Compound; Symmetry; Functional; Result
triclinic BrFeI; P-1; r2SCAN+U+rVV10; calculated electronic band gap 2.31 eV
Y2W2O9; P-1; DFT (r2SCAN); "Y 4d PDOS per atom integrated over occupied states 1.1; centroid of the occupied Y 4d PDOS (E_VBM = 0) -3.00 eV; W 5d PDOS per atom integrated over occupied states 3.1; centroid of the occupied W 5d PDOS (E_VBM = 0) -4.31 eV; O 2p PDOS per atom integrated over occupied states 4.8; centroid of the occupied O 2p PDOS (E_VBM = 0) -2.41 eV"
tetragonal AuMg3Pt2; P4/mmm; DFT (r2SCAN); bulk modulus K 118 GPa
orthorhombic Ba4Cd3Gd2S10; Cmc21; r2SCAN+rVV10; "avg. Bader vol. (Ba) 26.2 Å^3; avg. Bader vol. (Gd) 16.8 Å^3; avg. Bader vol. (Cd) 19.1 Å^3; avg. Bader vol. (S) 30.2 Å^3"
monoclinic AsLaSe; P21/m; r2SCAN+rVV10; bulk modulus K 72 GPa
rhombohedral Al4PdSi; R-3m; DFT (r2SCAN); "Pd 4d PDOS per atom integrated over occupied states 9.3; mean energy of the filled palladium 4d states measured from the Fermi level -4.74 eV; Al 3p PDOS per atom integrated over occupied states 2.0; mean energy of the filled aluminum 3p states measured from the Fermi level -4.03 eV; Si 3p PDOS per atom integrated over occupied states 3.1; mean energy of the filled silicon 3p states measured from the Fermi level -4.22 eV"
C20H20I3N4O2Re; P-1; r2SCAN+rVV10; calculated SOC-corrected minimum direct gap 2.01 eV
tetragonal Ag3RuY4; P4/mmm; DFT (r2SCAN); "ħω_p 4.64 eV; root-mean-square Fermi velocity 5.38 ×10⁵ m/s; product of electrical resistivity ρ and carrier mean free path λ 13.2 ×10⁻¹⁶ Ω m²; lowest free-carrier plasma energy 4.41 eV; plasma frequency along the direction where it is highest 5.07 eV; ρλ along the most favorable axis 12.2 ×10⁻¹⁶ Ω m²"
monoclinic BaBr8CdSr2; P2/m; r2SCAN+rVV10; "average QTAIM charge of Ba 1.58 e; average QTAIM charge of Sr 1.60 e; average QTAIM charge of Cd 1.13 e; average QTAIM charge of Br -0.74 e"
Cu7Si; Fm-3m; DFT (r2SCAN); "avg. Bader vol. (Cu) 11.3 Å^3; avg. Bader vol. (Si) 13.3 Å^3"
orthorhombic GeHf2Rh5; Pbam; DFT (r2SCAN); "optical reflectivity R at 450 nm 53 %; optical reflectivity R at 550 nm 54 %; optical reflectivity R at 633 nm 53 %; optical reflectivity R at 650 nm 53 %"
tetragonal Al12Fe4Mg5Si6Y5; P4/mmm; DFT (r2SCAN); "average QTAIM charge of Y 1.44 e; average QTAIM charge of Mg 1.52 e; average QTAIM charge of Fe -1.83 e; average QTAIM charge of Al 0.00 e; average QTAIM charge of Si -1.25 e"
trigonal HfLaO6Ta; P-31c; DFT (r2SCAN); "Ta 5d PDOS per atom integrated over occupied states 2.3; centroid of the occupied Ta 5d PDOS (E_VBM = 0) -3.35 eV; O 2p PDOS per atom integrated over occupied states 4.9; centroid of the occupied O 2p PDOS (E_VBM = 0) -1.82 eV"
LuMo6Se8 Chevrel phase; -; DFT (r2SCAN); "Lu 5d PDOS per atom integrated over occupied states 1.8; Lu 4f PDOS per atom integrated over occupied states 14; mean energy of the filled lutetium 4f states measured from the Fermi level -6.22 eV; Mo 4d PDOS per atom integrated over occupied states 5.2; mean energy of the filled molybdenum 4d states measured from the Fermi level -2.47 eV; Se 4p PDOS per atom integrated over occupied states 4.4"
cubic BaPdSr3; Pm-3m; DFT (r2SCAN); "unscreened Drude plasma energy 2.65 eV; first (lowest) plasmon energy 4.94 eV; width of the transparent window on the high-energy side of the plasmon 0.00 eV; LSPR quality factor −ε′/ε″ (λ = 633 nm) 0.42; solar absorptance at zero transmittance 43 %; luminous transmittance of a 10 nm thick film 48 %"
monoclinic AgSe6Tl2U2; C2/m; r2SCAN+rVV10; formation energy from the elements -0.98 eV/atom